Formula	Symmetry	Case	Theory	Surface energy [J m⁻²]
ZrNb2Al4	I4/mmm	(301) surface	r2SCAN	2.1